DFT results

r2SCAN+D4 predicts that the (30-2) surface plane of Br2 C12 F8 N2 (space group No. 14) has a surface energy σ of 0.10 J m-2.

r2SCAN predicts that the (10-11) surface plane of Cu3 Mg2 Rh1 (space group No. 166) has a surface energy σ of 1.49 J m-2.

r2SCAN predicts that the (100) surface plane of K1 O3 U1 (space group No. 221) (remark: may be polar) has a surface energy σ of 0.95 J m-2.

r2SCAN gives the (103) surface plane of chalcopyrite CdSnSb2 a surface energy σ of 0.51 J m-2.

r2SCAN predicts that the (211) surface of L12 TaRh3 (space group Pm-3m) has a surface energy σ of 2.94 J m-2.

r2SCAN gives the (321) surface plane of Co1 Sc2 (space group No. 140) a surface energy σ of 1.31 J m-2.

r2SCAN predicts that the (001) surface plane of Cu3 Ir1 (space group No. 62) has a surface energy σ of 2.08 J m-2.

r2SCAN gives the (100) surface plane of O3 Tm1 V1 (space group No. 62) a surface energy σ of 1.59 J m-2.

r2SCAN predicts that the (10-17) surface of alpha-Fe2O3 (space group R-3c) has a surface energy σ of 1.42 J m-2. In experiments on Fe2O3 (R-3c), the mean surface energy is 1.357 J/m².

r2SCAN predicts that the (110) surface plane of Hf2 N3 Ti1 (space group No. 139) has a surface energy σ of 1.60 J m-2.

r2SCAN predicts that the (110) surface plane of Mn1 Pd2 Sn1 (space group No. 225) has a surface energy σ of 1.11 J m-2.

r2SCAN+rVV10 gives the (001) surface plane of stannite-type Cu2HgSiTe4 (remark: may be polar) a surface energy σ of 0.92 J m-2.

r2SCAN gives the (001) surface plane of Cd1 Cu2 S3 Se1 Si1 (space group No. 8) (remark: may be polar) a surface energy σ of 0.99 J m-2.

r2SCAN predicts that the (10-12) surface plane of Ba1 Mg2 P2 (space group No. 164) has a surface energy σ of 0.72 J m-2.

r2SCAN predicts that the (114) surface plane of Ga5 Hf1 Mn2 (space group No. 139) has a surface energy σ of 1.10 J m-2.

r2SCAN gives the (100) surface plane of Cr3 Ge1 N1 (space group No. 113) a surface energy σ of 1.56 J m-2.